- germanium monotelluride (#36), on the lattice of SiTe: HSE06+D3(BJ) (remark: doubtful) calculated energy gap 0.34 eV [experiment: unstrained GeTe (amorphous): optical gap 0.7 eV (298 K, Tauc extrapolation, optical absorption)]
- Zn3AsCl3 (Pm): B1WC calculated energy gap 2.12 eV
- SnSi7 (Pmm2), at 0.5 GPa: HSE06 calculated energy gap 0.83 eV
- AuRbS2 (#47): LDA calculated energy gap 0.26 eV
- PbSi7C8 (#160): mTASK calculated energy gap 0.47 eV
- Pb2SnO4 (#1): PBE0 calculated energy gap 3.58 eV
- TaHfB4 (#47), on the lattice of HfZrB4: r2SCAN calculated energy gap 0.00 eV
- Zn2SnSiBiAs3 (#1): r2SCAN+SOC (remark: doubtful: the gap is so narrow that the bands may be crossed or inverted) calculated energy gap 0.14 eV
- RhRbSe2 (#166): vdW-DF3-opt2 calculated energy gap 0.70 eV
- Ca2SeTe (#187): r2SCAN calculated energy gap 2.60 eV
- Zn5SSe3Te (#160): HSE12 calculated energy gap 0.00 eV
- Zr4Sc (#87): LDA calculated energy gap 0.00 eV
- Ag2LaSi2 (#139): HISS calculated energy gap 0.00 eV
- Ga2In2P3As (#160): LDA calculated energy gap 0.25 eV
- InHBr (#71): PBEsol calculated energy gap 1.38 eV
- In2Ag3Ge (#191): PBEsol calculated energy gap 0.00 eV